Simulation summary

ordered AlAs0.6Sb0.4 in Cm, (010) facet, d_slab = 8.3 Å by PBEsol → conduction band minimum below the vacuum level 4.31 eV
MgCd2SSe2 in Immm, (001) facet, d_slab = 11.7 Å by BLYP → conduction band minimum below the vacuum level 4.86 eV
Pb7S2Se3Te2 in P-1, iodine substituting for selenium (ISe) (site 1 of 2), substituted fraction x = 1/6 by LDA → substitutional energy 0.12 eV
Ca2Ag in I4/mcm, (101) facet, d_slab = 12.2 Å by HSE06 → theoretical band gap 0.00 eV
CaNi2O5 in Pmmn, (100) facet, d_slab = 5.4 Å by r2SCAN → theoretical band gap 0.29 eV
MgHg3Zn2S6 in Cm, selenium substituting for sulfur (SeS) (next to 2 Hg and 2 Zn), substituted fraction x = 1/18 by GW (G₀W₀@r2SCAN) → theoretical largest energy gap near the Fermi level 1.460 eV, theoretical HOMO-LUMO gap 1.460 eV
Rh2Pd13 in P-1, Ag substituting for Rh, 1 in 4 by PBEsol (remark: doubtful) → net magnetic moment of the simulation cell (spin only) 0.000 μ_B, maximum spin magnetic moment on a single atom 0.000 μ_B
SnGeSSe3 in P21/m by r2SCAN+D3(BJ) → cell volume per atom 23.9 A^3/atom
A15 V3Ge, chromium substituting for germanium (Cr_Ge), doped with 25% chromium by HSE06 → near-Fermi-level density of states (DOS, window half-width ≈ 0.4 eV) 0.764 states/eV per atom
Co3CuAl4 in P4/mmm, (110) facet, d_slab = 10.0 Å by LDA → near-Fermi-level density of states (DOS, window half-width ≈ 0.2 eV) 0.619 states/eV per atom
CuGeSiP3 in Cm by PET-OMAD-S (machine-learned potential) → bulk modulus 94 GPa
ordered Cd0.4Zn0.6Se0.4Te0.6 in Cm, (010) facet, d_slab = 6.4 Å by HSE06 → theoretical direct gap Eg,dir 2.469 eV